According to HSE06, La on Hf's site in a stack of amorphous HfO2 between TiN(001) electrodes with 5.2 more O per nm² (5.8 Å from the electrode's outer plane at interface 1, in the amorphous HfO2, at a site bonded to 7 O, 8.6×10¹³ per cm²) (remark: one site in one model) has a defect charge state with EF aligned to the electrode Fermi level of -1 e, a Bader electron transfer from the defect to the electrode of -0.32, a closest-neighbor bond length of the La atom, to O of 2.25 Å and a Bader charge on La of 2.17 e.

According to r2SCAN, interstitial F in a stack of monoclinic ZrO2(010) between TiN(001) electrodes with 5.5 more O per nm² (10.8 Å from the electrode's outer plane at interface 1, in the monoclinic ZrO2, 9.2×10¹³ per cm²) (remark: one site in one model) has a defect charge state with EF aligned to the electrode Fermi level of -1 e, a Bader electron transfer from the defect to the electrode of -0.34, a Bader charge on F of -0.80 e and a closest-neighbor bond length of the F atom, to Zr of 2.19 Å.